First-principles data

amorphous WO3 with 4.1 OH per nm² (a model of tungsten's native oxide), carrying the product of O-H* + Ru(EtCp)2 → O-Ru(EtCp)* + EtCpH, reaction Ru(EtCp)* + H2 → RuH(EtCp)* + H* (with that H on an atom that held the fragment), 1.46 nm² cell
functional: rev-vdW-DF2//r2SCAN+rVV10
remark: not checked against measurements; may be too low, as electrons probably enter the slab's coarsely sampled conduction band; one patch of a glass that a learned potential made
activation barrier (from the adsorbed state): 1.22 eV
transition-state energy (relative to the separated reactants): 0.87 eV
reaction energy (from the separated reactants to the adsorbed products): 0.36 eV

sapphire (aluminum(III) oxide), pair made of a substitutional chlorine impurity at the oxygen site and a substitutional germanium impurity at the aluminum site (ClO–GeAl), charge 0, atom: Ge with 5 O at 1.95 to 2.42 Å and 1 Cl at 2.46 Å, part of the defect
functional: r2SCAN ΔSCF
remark: such values missed their lab check
core-level Ge 2p binding-energy shift (relative to Ge on Al's site at charge +1): -2.36 eV
initial-state part of the Ge 2p shift (relative to Ge on Al's site at charge +1): -2.20 eV
final-state (screening) part of the Ge 2p shift (relative to Ge on Al's site at charge +1): -0.16 eV

quartz (silicon(IV) oxide) (P3_221), substitutional hafnium impurity at the silicon site (HfSi), charge 0, atom: O with 2 Si at 1.62 to 1.63 Å, 3.4 Å from the defect
functional: r2SCAN meta-GGA
Bader charge of O (ground state): -1.62 e
change in the Bader charge of O (from the perfect crystal): 0.00 e

LiF(100), reaction Li* + F* + Si(CH3)3(OCH3)(g) → Li(OCH3)* + SiF(CH3)3(g) at a top Li atom (originally bonded to 5 F), 1.18 nm² cell
functional: rev-vdW-DF2//r2SCAN+rVV10
remark: not checked against measurements
reaction energy of the ligand's uptake: 0.51 eV

β-trisilicon tetranitride, substitutional arsenic impurity at the nitrogen site (AsN), N site surrounded by 3 Si atoms averaging 1.74 Å away, m_tot(q = -1) = 1 μB, m_tot(q = -2) = 0 μB, q = -2 not in its ground-state configuration
functional: r2SCAN + one-dimensional multiphonon theory with HSE06 coupling
remark: one charge is never the lowest (negative U); from an extrapolated curve; other routes probably dominate; such values missed their lab check badly, and real capture can be far faster
direct multiphonon capture cross-section at 300 K (hole capture at charge -2): 2.9e-22 cm²

H atom adsorbed on Ru(0001) at a H precoverage of 5.0 nm⁻², simulation cell of 1.59 nm² in the surface plane
functional: optB88-vdW//rev-vdW-DF2
remark: the same calculation in rev-vdW-DF2 missed its lab check on clean surfaces; the clean surface's cell may differ in width
change in adsorption energy from the clean surface (positive if weaker): 0.03 eV

fcc elemental rhodium, helium hopping between interstitial positions, path: the lowest for long-range travel
functional: RPBE
remark: the same calculation in PBEsol missed its lab check
migration volume (positive if pressure raises the barrier): 1.0 Å³
slope of the migration barrier with tensile biaxial strain in the (111) plane (minimum over orientations): -76 meV/%
slope of the migration barrier with tensile biaxial strain in the (111) plane (maximum over orientations): 30 meV/%
slope of the migration barrier with tensile strain under uniaxial stress along [100] (minimum over orientations): -11 meV/%
slope of the migration barrier with tensile strain under uniaxial stress along [100] (maximum over orientations): 3 meV/%

low-density a-InGaZnO4 model with ρ = 4.75 g·cm⁻³, Zn atom (bonded to 4 O; 3.69 Å from the defect) at interstitial H (charge +1; as a hydroxyl; nearest metals In at 2.6 Å, In at 2.6 Å, Zn at 3.7 Å, Zn at 3.7 Å and Zn at 3.8 Å)
functional: r2SCAN meta-GGA
remark: not checked against measurements; a learned potential made the glass; without the cell's charged background, about 0.2 eV higher per unit of positive charge; with the core hole its sign may differ
initial-state Zn 1s binding-energy shift (relative to its element's mean in the defect-free film): -0.58 eV
initial-state Zn 1s binding-energy shift (relative to the same atom without the defect): -0.05 eV